First-principles data

* Hf-Rh-Cu compound Hf5Rh4Cu (space group P4/mmm), (110) surface, 6.9 Å film: optB88-vdW (remark: doubtful: it includes the strain energy of another functional's geometry) surface energy 1.82 J/m²
* Fe-Co compound Fe4Co (space group Fmmm), (001) surface, 9.9 Å film: MACE-MPA-0 (machine-learned potential) surface energy 2.33 J/m²
* sodium silver carbide (NaAgC2) (space group P4/mmm), (110) surface, 15.8 Å film: GGA-PBEsol surface energy 0.18 J/m²
* lanthanum bismuth telluride (La2BiTe) (space group R-3m), (11-20) surface, 6.9 Å film: r²SCAN surface energy 0.87 J/m²
* beryllium cadmium telluride (BeCd3Te4) (space group I-42m), (100) surface, 15.7 Å film: GGA-PBEsol surface energy 0.72 J/m²
* Ba3Al4 (space group Immm), (100) surface, 11.4 Å film: HISS (remark: doubtful: it includes the strain energy of another functional's geometry) surface energy 0.75 J/m²
* Ta7V6 (space group R-3m), (10-11) surface, 8.6 Å film: HSE12 (remark: doubtful: it includes the strain energy of another functional's geometry) surface energy 2.96 J/m²
* barium copper silicide (BaCu2Si) (space group P6_3/mmc), (10-10) surface, 10.7 Å film: DFT-LDA (remark: doubtful: it includes the strain energy of another functional's geometry) surface energy 1.47 J/m²